Relaxed structures from a DFT study of W on Mo's site beside an adatom of H in free-standing monolayer 2H-MoTe2

They can include metastable forms and reference structures, such as a clean host or a free molecule. Learned potentials proposed many of the starting structures, and made any amorphous part.

A slab (HMo35Te72W, charge -1, net moment 2 μB), relaxed in r2SCAN+rVV10:
109
Lattice="21.2375 0 0 -10.6187 18.3922 0 0 0 20" pbc="T T F"
Te -1.763 5.193 8.117
Te 5.241 17.325 8.116
Te 3.525 2.032 8.231
Te 7.072 2.048 8.19
Te 10.617 2.046 8.164
Te 14.169 2.032 8.175
Te 1.755 5.09 8.224
Te 5.297 5.1 8.203
Te 8.845 5.112 8.176
Te 12.395 5.107 8.172
Te 15.945 5.108 8.175
Te -3.539 8.193 8.169
Te 0.011 8.188 8.184
Te 3.543 8.169 8.185
Te 7.08 8.175 8.186
Te 10.615 8.178 8.176
Te 14.156 8.177 8.164
Te -5.302 11.239 8.159
Te -1.763 11.245 8.159
Te 1.773 11.239 8.17
Te 5.317 11.242 8.185
Te 12.382 11.245 8.19
Te 8.852 11.257 8.203
Te -7.062 14.288 8.196
Te -3.53 14.301 8.17
Te 0 14.299 8.159
Te 3.534 14.291 8.183
Te 7.089 14.329 8.224
Te 10.623 14.326 8.231
Te -5.285 17.367 8.196
Te -1.765 17.367 8.159
Te 1.755 17.363 8.169
Te 17.738 2.022 8.264
Te -8.795 17.341 8.259
Te -0.033 1.992 8.361
Te 8.878 17.427 8.36
Mo 10.607 0 9.957
Mo 1.797 3.082 10.046
Mo 5.311 3.057 10.001
Mo 8.856 3.069 9.968
Mo 12.387 3.055 9.959
Mo 15.904 3.08 9.974
Mo -1.795 3.307 10.01
Mo 3.534 6.143 9.993
Mo 7.081 6.13 9.979
Mo 10.621 6.131 9.965
Mo 14.168 6.139 9.959
Mo -3.518 6.16 9.967
Mo -0.031 6.162 9.99
Mo -5.314 9.208 9.957
Mo -1.767 9.22 9.963
Mo 1.779 9.211 9.974
Mo 5.31 9.197 9.978
Mo 8.852 9.197 9.978
Mo 12.391 9.191 9.968
Mo -7.054 12.238 9.973
Mo 3.533 12.249 9.973
Mo -3.53 12.256 9.959
Mo -0.001 12.263 9.961
Mo 7.067 12.262 9.992
Mo 10.628 12.267 10.001
Mo -8.793 15.279 10.03
Mo -5.278 15.31 9.981
Mo -1.759 15.324 9.959
Mo 1.752 15.315 9.962
Mo 5.267 15.34 9.99
Mo 8.85 15.297 10.046
Mo 6.858 18.296 10.009
Mo -7.009 18.37 10.03
Mo -3.505 18.385 9.973
Mo 3.526 18.361 9.967
W -10.457 18.299 10.187
Te 17.697 2.045 11.739
Te 12.4 5.104 11.747
Te 3.564 2.04 11.822
Te 7.103 2.042 11.77
Te 10.625 2.042 11.755
Te 14.153 2.035 11.755
Te -0.076 2.161 11.786
Te 1.759 5.149 11.797
Te 5.312 5.115 11.778
Te 8.858 5.109 11.763
Te 15.934 5.12 11.755
Te -3.546 8.203 11.752
Te 0.001 8.212 11.767
Te 3.54 8.187 11.777
Te 7.082 8.175 11.769
Te 10.624 8.168 11.763
Te 14.164 8.172 11.756
Te -5.287 11.226 11.764
Te -1.764 11.248 11.76
Te 1.762 11.246 11.767
Te 5.3 11.235 11.776
Te 8.847 11.237 11.778
Te 12.403 11.223 11.77
Te -7.01 14.238 11.791
Te -3.507 14.288 11.762
Te -0.003 14.298 11.76
Te 3.509 14.288 11.766
Te 7.041 14.296 11.796
Te 10.635 14.288 11.821
Te -5.215 17.347 11.791
Te -1.745 17.36 11.764
Te 1.744 17.363 11.752
Te 8.71 17.379 11.786
Te -1.791 5.236 11.858
Te -8.584 17.219 11.878
Te 5.189 17.327 11.858
H -10.387 18.258 11.884

A slab (HMo35Te72W, charge -1), relaxed in HSE06:
109
Lattice="21.0747 0 0 -10.5374 18.2512 0 0 0 20" pbc="T T F"
Te 3.511 2.024 7.626
Te 7.024 2.024 7.623
Te 10.53 2.019 7.615
Te 14.029 2.008 7.589
Te 17.572 2.021 7.64
Te 1.75 5.068 7.629
Te 5.264 5.068 7.628
Te 8.78 5.067 7.618
Te 12.298 5.068 7.61
Te 15.812 5.097 7.589
Te -3.506 8.115 7.63
Te -0.005 8.105 7.644
Te 3.508 8.113 7.633
Te 7.023 8.114 7.625
Te 10.539 8.116 7.62
Te 14.053 8.123 7.616
Te -5.265 11.158 7.63
Te -1.755 11.155 7.638
Te 1.755 11.155 7.639
Te 5.266 11.158 7.635
Te 8.781 11.16 7.631
Te 12.296 11.158 7.626
Te -7.026 14.198 7.633
Te -3.512 14.195 7.633
Te 0 14.194 7.639
Te 3.516 14.204 7.645
Te 7.023 14.202 7.633
Te 10.54 14.199 7.629
Te -8.781 17.237 7.634
Te -5.271 17.236 7.632
Te -1.758 17.231 7.629
Te 1.757 17.23 7.63
Te -0.018 2.033 7.66
Te -1.76 5.052 7.657
Te 5.282 17.249 7.66
Te 8.767 17.249 7.661
Mo 15.776 3.059 9.321
Mo 3.516 0 9.42
Mo 7.026 -0.001 9.413
Mo 14.037 0.001 9.416
Mo 1.773 3.046 9.414
Mo 5.271 3.037 9.411
Mo 8.781 3.039 9.405
Mo 12.29 3.033 9.39
Mo -3.519 6.094 9.415
Mo 0.006 6.078 9.429
Mo 3.509 6.083 9.416
Mo 7.027 6.084 9.408
Mo 10.538 6.084 9.399
Mo 14.056 6.092 9.39
Mo -5.268 9.13 9.412
Mo -1.76 9.13 9.425
Mo 1.755 9.127 9.423
Mo 5.269 9.125 9.416
Mo 8.782 9.125 9.41
Mo 12.296 9.128 9.408
Mo -7.024 12.168 9.416
Mo -3.512 12.17 9.422
Mo -0.002 12.168 9.427
Mo 3.511 12.168 9.425
Mo 7.024 12.171 9.419
Mo 10.543 12.169 9.415
Mo -8.778 15.207 9.421
Mo -5.267 15.208 9.419
Mo -1.759 15.208 9.421
Mo 1.75 15.21 9.426
Mo 5.277 15.207 9.432
Mo 8.785 15.193 9.417
W -10.528 18.245 9.444
Mo -0.004 18.248 9.411
Mo 17.575 0.03 9.473
Mo 19.298 3.017 9.471
Te 0.012 2.028 11.232
Te 3.518 2.028 11.206
Te 7.03 2.029 11.197
Te 10.547 2.031 11.19
Te 14.078 2.049 11.174
Te 15.803 5.035 11.173
Te -1.769 5.082 11.213
Te 1.762 5.063 11.211
Te 5.272 5.067 11.194
Te 8.788 5.069 11.19
Te 12.304 5.064 11.172
Te -3.521 8.111 11.205
Te -0.002 8.11 11.209
Te 3.514 8.109 11.203
Te 7.029 8.109 11.197
Te 10.542 8.106 11.191
Te 14.052 8.101 11.191
Te 12.296 11.149 11.2
Te -5.271 11.151 11.202
Te -1.76 11.155 11.212
Te 1.756 11.153 11.211
Te 5.271 11.153 11.205
Te 8.785 11.151 11.198
Te -7.023 14.192 11.205
Te -3.514 14.196 11.208
Te -0.004 14.197 11.212
Te 3.512 14.198 11.212
Te 7.033 14.194 11.215
Te 10.541 14.192 11.208
Te -8.763 17.228 11.221
Te -5.264 17.239 11.203
Te -1.756 17.241 11.202
Te 1.752 17.246 11.206
Te 5.252 17.244 11.215
Te 8.788 17.226 11.233
Te 17.64 1.984 11.37
H 18.976 1.217 12.411

A slab (HMo35Te72W, charge -1), relaxed in HSE06:
109
Lattice="21.0747 0 0 -10.5374 18.2512 0 0 0 20" pbc="T T F"
Te -0.013 2.029 7.638
Te 3.53 2.012 7.589
Te 7.032 2.02 7.614
Te 10.541 2.023 7.625
Te 14.054 2.022 7.632
Te 1.749 5.095 7.589
Te 5.264 5.068 7.61
Te 8.782 5.066 7.618
Te 12.299 5.066 7.63
Te 15.812 5.067 7.632
Te -3.508 8.104 7.641
Te -0.007 8.113 7.628
Te 3.508 8.123 7.614
Te 7.022 8.116 7.617
Te 10.538 8.113 7.625
Te 14.054 8.111 7.632
Te -5.268 11.154 7.636
Te -1.758 11.154 7.635
Te 1.752 11.16 7.627
Te 5.266 11.161 7.625
Te 8.779 11.16 7.63
Te 12.294 11.157 7.632
Te -7.029 14.201 7.64
Te -3.514 14.194 7.635
Te -0.001 14.196 7.632
Te 3.514 14.202 7.635
Te 7.023 14.204 7.632
Te 10.537 14.201 7.632
Te -5.271 17.232 7.628
Te -1.754 17.232 7.628
Te 1.761 17.236 7.635
Te 5.276 17.243 7.642
Te 17.578 2.027 7.662
Te -1.756 5.052 7.658
Te -8.79 17.242 7.653
Te 8.784 17.252 7.664
Mo 1.786 3.06 9.327
Mo 3.523 0.003 9.414
Mo 5.272 3.033 9.389
Mo 8.781 3.039 9.406
Mo 12.293 3.035 9.414
Mo 15.795 3.044 9.418
Mo 0.007 6.093 9.414
Mo 3.505 6.092 9.388
Mo 7.024 6.084 9.397
Mo 10.535 6.082 9.407
Mo 14.053 6.082 9.417
Mo 17.556 6.08 9.43
Mo -5.268 9.126 9.421
Mo -1.754 9.13 9.422
Mo 1.754 9.131 9.409
Mo 5.265 9.129 9.405
Mo 8.778 9.125 9.407
Mo 12.293 9.125 9.414
Mo -7.025 12.167 9.421
Mo -3.512 12.168 9.423
Mo -0.001 12.17 9.419
Mo 3.51 12.169 9.415
Mo 7.019 12.172 9.414
Mo 10.537 12.169 9.417
Mo -5.265 15.21 9.422
Mo -1.756 15.208 9.419
Mo 1.753 15.209 9.42
Mo 5.268 15.213 9.425
Mo 8.778 15.197 9.42
Mo 12.288 15.202 9.429
Mo -3.51 18.249 9.41
Mo -0.001 18.249 9.415
Mo 3.513 18.248 9.425
W -0.007 0.027 9.467
Mo 17.551 0 9.45
Mo 19.328 3.016 9.471
Te 3.485 2.048 11.175
Te 7.015 2.031 11.189
Te 10.532 2.028 11.198
Te 14.047 2.028 11.209
Te 17.551 2.025 11.236
Te 1.761 5.038 11.174
Te -1.745 5.082 11.212
Te 5.258 5.065 11.171
Te 8.773 5.069 11.189
Te 12.29 5.067 11.196
Te 15.801 5.065 11.213
Te -3.511 8.112 11.209
Te 0.008 8.111 11.203
Te 3.509 8.103 11.188
Te 7.019 8.106 11.189
Te 10.531 8.109 11.195
Te 14.048 8.11 11.203
Te -5.269 11.153 11.207
Te -1.754 11.156 11.209
Te 1.757 11.152 11.2
Te 5.266 11.15 11.198
Te 8.776 11.151 11.196
Te 12.291 11.152 11.203
Te -7.024 14.195 11.209
Te -3.511 14.197 11.209
Te -0.002 14.195 11.207
Te 3.51 14.193 11.205
Te 7.024 14.194 11.211
Te 10.531 14.192 11.214
Te -8.759 17.236 11.215
Te -5.266 17.246 11.203
Te -1.759 17.24 11.201
Te 1.752 17.237 11.206
Te 5.258 17.233 11.224
Te 8.772 17.233 11.235
Te -0.077 1.987 11.366
H 19.647 1.22 12.411

A slab (HMo35Te72W, charge -1, net moment 2 μB), relaxed in HSE06:
109
Lattice="21.0747 0 0 -10.5374 18.2512 0 0 0 20" pbc="T T F"
Te -1.752 5.163 8.111
Te 5.19 17.187 8.11
Te 3.495 2.014 8.238
Te 7.015 2.032 8.195
Te 10.53 2.031 8.166
Te 14.054 2.016 8.177
Te 1.739 5.048 8.232
Te 5.253 5.06 8.211
Te 8.774 5.074 8.181
Te 12.296 5.069 8.178
Te 15.819 5.073 8.178
Te -3.514 8.133 8.173
Te 0.011 8.126 8.189
Te 3.514 8.106 8.19
Te 7.023 8.113 8.192
Te 10.53 8.116 8.181
Te 14.044 8.117 8.167
Te -5.262 11.152 8.162
Te -1.75 11.158 8.162
Te 1.759 11.152 8.176
Te 5.275 11.155 8.19
Te 8.782 11.172 8.211
Te 12.286 11.16 8.195
Te -7.006 14.175 8.199
Te -3.502 14.189 8.174
Te -0.001 14.188 8.162
Te 3.506 14.179 8.188
Te 7.036 14.221 8.231
Te 10.542 14.217 8.238
Te -5.241 17.231 8.199
Te -1.751 17.232 8.162
Te 1.737 17.229 8.172
Te 17.596 2.009 8.27
Te -8.718 17.201 8.259
Te -0.036 1.974 8.375
Te 8.81 17.296 8.374
Mo 10.523 0.001 9.953
Mo 5.268 3.03 10
Mo 8.785 3.046 9.965
Mo 12.286 3.029 9.954
Mo 1.783 3.056 10.048
Mo 15.771 3.062 9.969
Mo -1.788 3.302 10.004
Mo -3.496 6.117 9.963
Mo -0.034 6.117 9.988
Mo 3.503 6.098 9.992
Mo 7.025 6.083 9.977
Mo 10.534 6.086 9.962
Mo 14.058 6.097 9.955
Mo -5.277 9.138 9.953
Mo 1.766 9.139 9.972
Mo 5.267 9.127 9.977
Mo 8.782 9.127 9.977
Mo 12.293 9.12 9.965
Mo -1.755 9.151 9.959
Mo -6.998 12.141 9.97
Mo -3.503 12.16 9.956
Mo -0.003 12.169 9.958
Mo 3.505 12.153 9.971
Mo 7.008 12.168 9.992
Mo 10.547 12.174 10
Mo -8.719 15.156 10.028
Mo -5.236 15.191 9.978
Mo -1.745 15.205 9.955
Mo 1.735 15.196 9.959
Mo 5.223 15.223 9.987
Mo 8.783 15.18 10.047
Mo 6.783 18.149 10.003
Mo -6.947 18.224 10.028
Mo -3.476 18.242 9.97
Mo 3.493 18.221 9.962
W -10.357 18.146 10.194
Te 10.539 2.026 11.746
Te 14.039 2.019 11.744
Te 17.555 2.032 11.722
Te 12.301 5.065 11.734
Te 15.808 5.084 11.744
Te -3.521 8.142 11.741
Te 14.053 8.111 11.746
Te 1.726 17.23 11.74
Te 3.537 2.02 11.814
Te 7.048 2.024 11.76
Te -0.089 2.143 11.771
Te 1.742 5.109 11.789
Te 5.268 5.075 11.769
Te 8.787 5.07 11.754
Te -0.001 8.15 11.757
Te 3.512 8.125 11.77
Te 7.025 8.112 11.761
Te 10.54 8.106 11.754
Te -5.246 11.138 11.754
Te 5.257 11.148 11.769
Te 12.308 11.136 11.76
Te -1.752 11.161 11.751
Te 1.747 11.159 11.758
Te 8.777 11.152 11.768
Te -6.951 14.122 11.782
Te -3.479 14.176 11.751
Te -0.004 14.188 11.75
Te 3.48 14.177 11.756
Te 6.984 14.189 11.788
Te 10.556 14.178 11.814
Te -5.167 17.211 11.782
Te -1.731 17.226 11.754
Te 8.636 17.256 11.771
Te -1.782 5.205 11.855
Te -8.496 17.073 11.875
Te 5.139 17.193 11.854
H -10.281 18.099 11.89

A slab (HMo35Te72W, charge -1), relaxed in HSE06:
109
Lattice="21.0747 0 0 -10.5374 18.2512 0 0 0 20" pbc="T T F"
Te -1.756 5.151 8.107
Te -5.259 11.151 8.149
Te -1.745 11.155 8.149
Te 0.004 14.186 8.15
Te -1.749 17.23 8.15
Te 5.198 17.197 8.109
Te 3.497 2.008 8.232
Te 7.013 2.03 8.185
Te 10.525 2.032 8.154
Te 14.044 2.018 8.164
Te 17.571 2.023 8.232
Te 1.74 5.038 8.222
Te 5.25 5.058 8.203
Te 8.769 5.075 8.17
Te 12.288 5.072 8.161
Te 15.811 5.079 8.163
Te -3.514 8.133 8.154
Te 0.012 8.117 8.179
Te 3.515 8.103 8.18
Te 7.022 8.114 8.183
Te 10.526 8.12 8.17
Te 14.04 8.12 8.153
Te 1.764 11.149 8.164
Te 5.278 11.156 8.181
Te 8.782 11.176 8.204
Te 12.285 11.163 8.185
Te -6.999 14.172 8.189
Te -3.497 14.187 8.161
Te 3.514 14.183 8.18
Te 7.044 14.225 8.223
Te 10.546 14.219 8.233
Te -5.235 17.227 8.189
Te 1.737 17.228 8.155
Te -8.712 17.197 8.259
Te -0.038 1.963 8.375
Te 8.818 17.302 8.376
Mo 10.526 -0.001 9.939
Mo 12.28 3.035 9.94
Mo -3.501 6.121 9.946
Mo 10.531 6.087 9.95
Mo 14.049 6.099 9.939
Mo -5.274 9.136 9.938
Mo -1.756 9.146 9.945
Mo -3.498 12.157 9.942
Mo 0.002 12.166 9.945
Mo -1.74 15.202 9.943
Mo 1.738 15.199 9.946
Mo 3.486 18.222 9.948
Mo 5.268 3.028 9.993
Mo 8.782 3.046 9.954
Mo 1.786 3.054 10.043
Mo 15.767 3.064 9.951
Mo -1.816 3.275 9.99
Mo -0.034 6.103 9.976
Mo 3.5 6.096 9.983
Mo 7.022 6.084 9.968
Mo 1.767 9.136 9.961
Mo 5.266 9.127 9.968
Mo 8.779 9.128 9.968
Mo 12.291 9.123 9.953
Mo -6.994 12.138 9.959
Mo 3.509 12.154 9.961
Mo 7.008 12.172 9.984
Mo 10.549 12.175 9.993
Mo -8.707 15.148 10.023
Mo -5.228 15.186 9.967
Mo 5.235 15.23 9.977
Mo 8.785 15.178 10.045
Mo -6.935 18.218 10.022
Mo -3.472 18.239 9.959
Mo 6.793 18.186 9.991
W -10.346 18.141 10.204
Te 10.538 2.026 11.732
Te 14.031 2.023 11.726
Te 17.528 2.048 11.728
Te 8.785 5.07 11.743
Te 12.297 5.068 11.722
Te 15.801 5.089 11.725
Te -3.521 8.141 11.729
Te -0.003 8.141 11.741
Te 10.539 8.108 11.743
Te 14.052 8.112 11.731
Te -5.241 11.133 11.74
Te -1.748 11.157 11.736
Te 1.749 11.157 11.746
Te -3.471 14.171 11.739
Te 0.001 14.186 11.737
Te 3.485 14.183 11.742
Te -1.725 17.223 11.741
Te 1.727 17.23 11.73
Te 3.541 2.015 11.808
Te 7.049 2.022 11.751
Te -0.1 2.143 11.763
Te 1.74 5.105 11.783
Te 5.267 5.074 11.759
Te -1.79 5.193 11.83
Te 3.51 8.123 11.76
Te 7.024 8.112 11.753
Te 5.258 11.149 11.761
Te 12.311 11.136 11.75
Te 8.777 11.153 11.76
Te -6.94 14.114 11.775
Te 6.987 14.192 11.784
Te 10.563 14.177 11.809
Te -5.156 17.204 11.775
Te 5.145 17.205 11.831
Te 8.632 17.267 11.764
Te -8.479 17.063 11.87
H -10.265 18.093 11.893

A slab (HMo35Te72W, charge -2, net moment 1 μB), relaxed in r2SCAN+rVV10:
109
Lattice="21.2375 0 0 -10.6187 18.3922 0 0 0 20" pbc="T T F"
Te 17.654 2.009 8.148
Te 3.591 2.092 8.077
Te 0.002 8.205 8.135
Te -3.492 14.279 8.103
Te 10.548 14.28 8.133
Te 7.079 2.044 8.17
Te 10.607 2.033 8.162
Te 14.142 2.036 8.175
Te -1.756 5.094 8.219
Te 1.769 5.126 8.202
Te 5.316 5.108 8.183
Te 8.849 5.11 8.16
Te 12.385 5.107 8.158
Te 15.926 5.092 8.177
Te -3.538 8.172 8.162
Te 3.533 8.181 8.162
Te 7.07 8.175 8.153
Te 10.615 8.178 8.159
Te 14.158 8.183 8.171
Te -1.768 11.238 8.169
Te 1.771 11.243 8.153
Te 5.299 11.237 8.156
Te 8.835 11.235 8.181
Te -5.314 11.26 8.169
Te 12.374 11.258 8.172
Te 0.006 14.304 8.161
Te 3.534 14.301 8.161
Te 7.058 14.301 8.177
Te -1.783 17.358 8.168
Te 1.76 17.365 8.156
Te 5.302 17.363 8.187
Te 0.031 2.087 8.319
Te -7.099 14.361 8.258
Te -8.813 17.371 8.299
Te -5.348 17.367 8.257
Te 8.88 17.382 8.289
Mo 7.112 0.021 9.969
Mo 17.639 0.021 10.003
Mo 3.559 0.233 10.015
Mo 15.915 3.037 9.975
Mo 19.305 3.029 10.007
Mo 1.992 3.084 10.004
Mo 5.303 3.052 9.979
Mo 8.851 3.071 9.956
Mo 12.369 3.064 9.955
Mo 7.093 6.146 9.954
Mo 10.62 6.132 9.951
Mo 14.148 6.126 9.955
Mo 17.676 6.144 9.964
Mo 0.011 6.237 9.972
Mo 3.557 6.162 9.964
Mo -5.298 9.208 9.953
Mo -1.756 9.192 9.955
Mo 1.756 9.213 9.954
Mo 5.306 9.203 9.951
Mo 8.834 9.18 9.954
Mo 12.374 9.204 9.955
Mo 14.148 12.239 9.968
Mo -3.523 12.286 9.957
Mo 0.014 12.262 9.951
Mo 3.533 12.259 9.953
Mo 7.047 12.254 9.962
Mo 10.592 12.275 9.976
Mo -5.143 15.239 9.978
Mo 8.823 15.245 10.001
Mo 12.201 15.229 10.016
Mo -1.773 15.294 9.957
Mo 1.772 15.326 9.954
Mo 5.285 15.311 9.97
Mo -0.002 18.377 9.954
Mo 3.513 18.379 9.963
W 0.044 0.009 10.105
Te 10.608 2.033 11.745
Te 0.031 2.249 11.735
Te -1.773 5.141 11.743
Te 5.327 5.127 11.745
Te 8.853 5.114 11.746
Te 12.382 5.109 11.747
Te 15.914 5.107 11.749
Te 3.537 8.195 11.749
Te 10.614 8.173 11.745
Te 14.159 8.183 11.736
Te -5.303 11.248 11.748
Te -1.763 11.238 11.738
Te 8.824 11.217 11.746
Te -7.063 14.314 11.719
Te 0.009 14.299 11.745
Te -5.293 17.359 11.72
Te -1.767 17.354 11.75
H 0.189 0.021 11.822
Te 7.1 2.049 11.764
Te 14.124 2.037 11.752
Te 17.621 2.024 11.844
Te 1.785 5.17 11.759
Te -3.54 8.184 11.75
Te 0.002 8.225 11.785
Te 7.069 8.176 11.752
Te 1.77 11.245 11.751
Te 5.29 11.229 11.753
Te 12.379 11.238 11.758
Te -3.471 14.267 11.825
Te 3.518 14.291 11.756
Te 7.027 14.269 11.778
Te -8.645 17.272 11.766
Te 8.758 17.31 11.771
Te 1.75 17.36 11.756
Te 5.259 17.351 11.77
Te 3.621 2.118 11.923
Te 10.537 14.241 11.863

A slab (HMo35Te72W, charge -2, net moment 3 μB), relaxed in r2SCAN+rVV10:
109
Lattice="21.2375 0 0 -10.6187 18.3922 0 0 0 20" pbc="T T F"
Te 17.659 2.01 8.145
Te 3.584 2.101 8.077
Te 0.006 8.201 8.142
Te -3.489 14.276 8.1
Te 10.549 14.276 8.132
Te 7.079 2.042 8.168
Te 10.606 2.033 8.166
Te 14.143 2.036 8.172
Te -1.748 5.094 8.216
Te 1.777 5.139 8.187
Te 5.318 5.108 8.189
Te 8.851 5.109 8.16
Te 12.388 5.106 8.158
Te 15.93 5.091 8.179
Te -3.535 8.17 8.161
Te 3.537 8.186 8.162
Te 7.073 8.174 8.152
Te 10.618 8.176 8.162
Te 14.161 8.182 8.173
Te -1.765 11.235 8.17
Te 1.772 11.245 8.151
Te 5.301 11.237 8.157
Te 8.837 11.233 8.181
Te -5.31 11.259 8.17
Te 12.377 11.256 8.172
Te 0.006 14.304 8.164
Te 3.534 14.301 8.16
Te 7.059 14.298 8.174
Te -1.785 17.357 8.166
Te 1.76 17.364 8.154
Te 5.302 17.362 8.185
Te 0.039 2.085 8.323
Te -7.101 14.36 8.261
Te -8.815 17.37 8.296
Te -5.357 17.369 8.267
Te 8.878 17.377 8.283
Mo 7.115 0.023 9.969
Mo 17.644 0.018 9.999
Mo 3.539 0.247 10.016
Mo 5.303 3.045 9.979
Mo 15.917 3.033 9.973
Mo 19.309 3.034 10.003
Mo 1.993 3.118 10.001
Mo 8.847 3.072 9.957
Mo 12.373 3.065 9.954
Mo 7.099 6.148 9.955
Mo 10.623 6.129 9.952
Mo 14.151 6.124 9.955
Mo 17.685 6.143 9.963
Mo 0.027 6.221 9.971
Mo 3.552 6.167 9.964
Mo -5.293 9.205 9.954
Mo -1.757 9.189 9.955
Mo 1.761 9.218 9.955
Mo 5.31 9.202 9.952
Mo 8.835 9.179 9.955
Mo 12.377 9.204 9.957
Mo 14.15 12.235 9.969
Mo -3.519 12.284 9.958
Mo 0.016 12.26 9.952
Mo 3.533 12.259 9.953
Mo 7.049 12.254 9.962
Mo 10.596 12.272 9.977
Mo -5.138 15.229 9.979
Mo 8.821 15.242 9.999
Mo 12.195 15.232 10.016
Mo -1.774 15.297 9.958
Mo 1.775 15.328 9.954
Mo 5.287 15.31 9.968
Mo -0.002 18.372 9.954
Mo 3.512 18.38 9.961
W -10.578 18.389 10.104
Te 10.608 2.032 11.742
Te 0.038 2.24 11.727
Te -1.765 5.139 11.743
Te 5.328 5.127 11.741
Te 8.855 5.112 11.748
Te 12.385 5.108 11.748
Te 15.92 5.104 11.747
Te 10.616 8.171 11.746
Te 14.162 8.18 11.736
Te -5.299 11.246 11.749
Te -1.759 11.235 11.739
Te 8.826 11.216 11.746
Te -7.065 14.313 11.718
Te 0.01 14.3 11.744
Te -5.3 17.361 11.713
Te 7.099 2.047 11.767
Te 14.126 2.036 11.751
Te 17.627 2.023 11.839
Te 1.791 5.182 11.771
Te -3.537 8.18 11.753
Te 0.006 8.219 11.779
Te 3.54 8.198 11.75
Te 7.071 8.175 11.754
Te 1.771 11.247 11.754
Te 5.292 11.23 11.753
Te 12.382 11.237 11.761
Te -3.468 14.264 11.829
Te 3.52 14.292 11.755
Te 7.027 14.268 11.778
Te -8.644 17.27 11.767
Te 8.752 17.305 11.771
Te -1.768 17.354 11.753
Te 1.752 17.361 11.756
Te 5.26 17.352 11.766
H -10.436 18.371 11.822
Te 3.612 2.129 11.923
Te 10.535 14.239 11.863

A slab (HMo35Te72W, charge -2, net moment 1 μB), relaxed in r2SCAN+rVV10:
109
Lattice="21.2375 0 0 -10.6187 18.3922 0 0 0 20" pbc="T T F"
Te 3.531 2.041 7.64
Te 7.071 2.039 7.642
Te 10.613 2.039 7.636
Te 14.159 2.039 7.632
Te 17.697 2.053 7.61
Te -1.769 5.104 7.645
Te 1.763 5.101 7.649
Te 5.302 5.108 7.646
Te 8.843 5.108 7.641
Te 12.386 5.109 7.637
Te 15.927 5.112 7.633
Te -3.541 8.174 7.645
Te 7.073 8.177 7.646
Te 10.615 8.179 7.644
Te 14.156 8.175 7.641
Te -5.315 11.241 7.649
Te -1.773 11.236 7.648
Te 8.843 11.245 7.639
Te 12.387 11.243 7.639
Te -3.549 14.302 7.649
Te -0.005 14.299 7.645
Te 3.541 14.3 7.645
Te -5.318 17.364 7.639
Te -1.776 17.365 7.641
Te 1.763 17.363 7.634
Te 5.299 17.36 7.61
Te 8.852 17.36 7.644
Te -0.006 2.03 7.66
Te -0.003 8.171 7.651
Te 3.534 8.173 7.651
Te 1.766 11.237 7.65
Te 5.308 11.245 7.652
Te -7.091 14.307 7.65
Te 7.085 14.311 7.661
Te 10.61 14.317 7.662
Te -8.867 17.365 7.664
Mo 3.543 0 9.425
Mo 17.68 0.008 9.368
Mo 1.771 3.062 9.441
Mo 5.303 3.062 9.433
Mo 8.846 3.062 9.429
Mo 12.384 3.062 9.422
Mo 15.935 3.065 9.416
Mo 19.451 3.061 9.432
Mo -0.003 6.127 9.44
Mo 3.532 6.127 9.439
Mo 7.075 6.13 9.434
Mo 10.616 6.129 9.429
Mo 14.157 6.128 9.428
Mo 17.693 6.127 9.432
Mo -1.774 9.194 9.439
Mo 1.764 9.195 9.442
Mo 5.304 9.198 9.439
Mo 8.844 9.202 9.433
Mo 12.389 9.2 9.431
Mo 15.925 9.193 9.435
Mo -3.541 12.258 9.439
Mo -0.005 12.258 9.439
Mo 3.533 12.26 9.441
Mo 7.081 12.258 9.443
Mo 10.617 12.254 9.424
Mo 14.152 12.261 9.439
Mo -5.318 15.326 9.439
Mo -1.774 15.325 9.434
Mo 1.767 15.324 9.431
Mo 5.301 15.337 9.433
Mo -3.547 18.385 9.431
Mo -0.003 18.389 9.428
Mo 3.54 18.38 9.415
Mo 8.861 15.348 9.472
Mo 12.383 15.324 9.46
W 10.598 18.367 9.47
Te -0.012 2.047 11.229
Te 3.537 2.033 11.229
Te 7.075 2.039 11.219
Te 10.619 2.041 11.217
Te 14.163 2.036 11.202
Te 17.694 2.011 11.209
Te -1.78 5.099 11.225
Te 1.766 5.104 11.232
Te 5.306 5.104 11.224
Te 8.848 5.105 11.22
Te 12.387 5.103 11.217
Te 15.926 5.097 11.218
Te -3.545 8.168 11.226
Te -0.006 8.171 11.232
Te 3.536 8.171 11.229
Te 7.078 8.175 11.224
Te 10.616 8.175 11.218
Te 14.154 8.17 11.222
Te -5.315 11.236 11.226
Te -1.774 11.236 11.231
Te 1.764 11.239 11.233
Te 5.307 11.241 11.231
Te 8.855 11.244 11.23
Te 12.381 11.242 11.228
Te -7.079 14.3 11.238
Te -3.544 14.305 11.226
Te -0.002 14.306 11.225
Te 3.538 14.311 11.226
Te 7.068 14.309 11.229
Te -5.32 17.371 11.228
Te -1.773 17.37 11.221
Te 1.776 17.371 11.216
Te 5.332 17.385 11.208
Te 10.619 14.314 11.259
Te 8.908 17.331 11.344
Te -8.861 17.36 11.258
H 10.349 16.488 12.39
